Simulation summary

crystal & space group & theory & mean atomic volume [Å^3/atom] \\
\hline
orthorhombic Ir5 Nb2 Ta2 & #71 & MACE-MPA-0 (machine-learned potential) & 16 \\
trigonal Mg2 O8 Sb2 Sr1 & #147 & HSE & 17 \\